{"formula": "Hf1 Se4 Ta1", "sg": "#2", "xc": "rev-vdW-DF2", "volume [Å3/atom]": 23.1}
{"formula": "Al6 Ru1 Si2", "sg": "#189", "xc": "WC", "remark": "doubtful: it includes the strain energy of another functional's geometry", "ΔHf [eV per atom]": -0.21}
{"formula": "In1 Li1 Mg1 O3 (010) surface", "sg": "#44", "case": "8.6 Å film", "xc": "r2SCAN meta-GGA", "electron affinity χ [eV]": 2.77}
{"formula": "SnPt2O6", "sg": "C2/m", "case": "sheet, 1 layer", "xc": "GW (G0W0@PBEsol)", "calculated VBM–CBM gap [eV]": 3.93}
{"formula": "Sn4GeTe5", "sg": "R-3m", "xc": "HSE06 hybrid DFT", "remark": "doubtful: it includes the strain energy of another functional's geometry", "ΔHf [eV per atom]": -0.21}
{"formula": "Mn1 O8 Sb1 Sn2", "sg": "#65", "case": "Bi atom occupying a Sn lattice site (Bi_Sn), 1 in 4", "xc": "HSE06 hybrid DFT", "electronic DOS in a window of about ±0.4 eV centered on the Fermi energy [states/eV per atom]": 0.018, "total magnetic moment per cell [μB]": 7, "maximum local spin moment [μB]": 3.475}
{"formula": "Li4 N2 Zn1 (11-20) surface", "sg": "#166", "case": "3.6 Å film", "xc": "PET-OMAD-S+D3(BJ) (machine-learned potential)", "surface energy per unit area [J/m2]": 1.19}
{"formula": "Cu3 Ga3 Hf2 Ti1", "sg": "#38", "xc": "OFR2", "remark": "doubtful: it includes the strain energy of another functional's geometry", "ΔHf [eV per atom]": -0.38}
{"formula": "Al4 Co2 Cu1 Ni1", "sg": "#123", "case": "neutral H interstitial (H_i), 32-atom cell", "xc": "N12", "electronic DOS in a window of about ±0.4 eV centered on the Fermi energy [states/eV per atom]": 0.529, "spin polarization near EF [%]": -2.66, "total magnetic moment per cell [μB]": 1.159, "maximum local spin moment [μB]": 0.217}
{"formula": "RbCuC2", "sg": "P42/mmc", "case": "neutral C vacancy, 32-atom cell", "xc": "r2SCAN+D3(BJ)-ATM", "total magnetic moment per cell [μB]": 2, "maximum local spin moment [μB]": 1.045}
{"formula": "Ga1 S2 Sb1 Te1 (010) surface", "sg": "#9", "case": "9.3 Å film", "xc": "HISS", "calculated minimum direct band gap [eV]": 1.736}
{"formula": "Au8Ag3Al2", "sg": "Cmmm", "case": "Ge substituting for Al, 1 in 4", "xc": "DFT (PBEsol)", "electronic DOS in a window of about ±0.4 eV centered on the Fermi energy [states/eV per atom]": 0.318}
{"formula": "Sc6MnAs2", "sg": "P-62m", "xc": "DFT (PBEsol)", "remark": "without LO-TO splitting", "maximum zone-center phonon frequency (no LO-TO splitting) [1/cm]": 291}
{"formula": "D019 Ti3Sn", "sg": "P63/mmc", "case": "Al substituting for Sn, 1 in 6", "xc": "r2SCAN+SOC", "electronic DOS in a window of about ±0.4 eV centered on the Fermi energy [states/eV per atom]": 1.047}
{"formula": "delafossite CuAlO2", "sg": "R-3m", "case": "Fe substituting for Al, 1 in 16", "xc": "r2SCAN meta-GGA", "total magnetic moment per cell [μB]": 5, "maximum local spin moment [μB]": 4.000}
{"formula": "O4 Pb1 Sr3", "sg": "#221", "xc": "r2SCAN meta-GGA", "conduction-band effective mass [m₀]": 0.35}
{"formula": "Mg1 Y2 (001) surface", "sg": "#63", "case": "8.1 Å film", "xc": "DFT (PBEsol)", "surface energy per unit area [J/m2]": 1.06}
{"formula": "Si1 Ta1", "sg": "#198", "xc": "r2SCAN meta-GGA", "ΔHf [eV per atom]": -0.45}
{"formula": "As6 Ba1 Ge7 P6", "sg": "#2", "xc": "SCAN+rVV10", "remark": "doubtful: it includes the strain energy of another functional's geometry", "ΔHf [eV per atom]": -0.18}
{"formula": "Al6 Cu1 Ni1 Pt2 (11-20) surface", "sg": "#156", "case": "6.2 Å film", "xc": "r2SCAN meta-GGA", "surface energy per unit area [J/m2]": 1.55}
{"formula": "zirconium germanate", "sg": "#141", "xc": "DFT (PBEsol)", "εs": 14.7}
{"formula": "Al2 Nb1 W12", "sg": "#87", "xc": "HSE06 hybrid DFT", "ΔHf [eV per atom]": 0.01}
{"formula": "ZrCoSi", "sg": "Pnma", "case": "(001) surface, 17.6 Å film", "xc": "DFT-LDA", "E_vac − EF [eV]": 3.68}
{"formula": "F6 Hg2 Tl1 W1 (010) surface", "sg": "#71", "case": "7.8 Å film", "xc": "OFR2", "electronic DOS in a window of about ±0.2 eV centered on the Fermi energy [states/eV per atom]": 1.507}
{"formula": "BeZnS2", "sg": "Pmn21", "xc": "PBEsol+D3", "remark": "doubtful", "directional harmonic mean hole mass ⟨1/mh*⟩⁻¹ [m₀]": 0.700}
{"formula": "LaCrAs2", "sg": "R-3m", "xc": "HSEsol", "magnetic moment per atom [Bohr magnetons per atom]": 0.74}
{"formula": "bismuth tantalate", "sg": "#2", "case": "C atom occupying an O lattice site (C_O) (site 8 of 8), 1 in 16", "xc": "DFT (PBEsol)", "total magnetic moment per cell [μB]": 2, "maximum local spin moment [μB]": 1.075}
{"formula": "LaPdSb2", "sg": "P4/nmm", "xc": "optB88-vdW", "calculated VBM–CBM gap [eV]": 0.00}
{"formula": "Fe1 Ti2 (101) surface", "sg": "#139", "case": "8.4 Å film", "xc": "HSE06 hybrid DFT", "calculated VBM–CBM gap [eV]": 0.00}
{"formula": "Mn1 Se3 V1", "sg": "#6", "case": "neutral vacancy on the Se sublattice (v_Se) (next to 3 Mn and 1 V), 30-atom cell", "xc": "HSE06 hybrid DFT", "maximum local spin moment [μB]": 4.385}
{"formula": "La2 Pd1 Rh2 (100) surface", "sg": "#127", "case": "7.4 Å film", "xc": "r2SCAN meta-GGA", "E_vac − EF [eV]": 2.68}
{"formula": "Ga1 Ni2 Sc3 (110) surface", "sg": "#123", "case": "11.2 Å film", "xc": "r2SCAN meta-GGA", "⟨dNN⟩ [Å]": 2.653, "film thickness measured between the outermost atomic centers [Å]": 9.174, "minimum nearest-neighbour distance [Å]": 2.475}